Simulation summary

| compound | space group | system | functional | excess of the least direct gap over the band gap by G0W0 from r2SCAN [eV] |
|---|---|---|---|---|
| KNbSe2 | No. 194 | start: r²SCAN | G0W0@r²SCAN | 0.30 |